Simulation summary

Task: estimate the SCAN result for TaW7 [C2/m, monoclinic] (+1.6% uniaxial strain along [100]).
Answer: calculated band gap Eg 0.00 eV

Task: estimate the LAK result for Nb6MnMg [Pm-3, cubic] (on the lattice of Nb6MnAl) (remark: doubtful).
Answer: D(E) averaged from about 0.2 eV below to about 0.2 eV above EF 0.552 states/eV per atom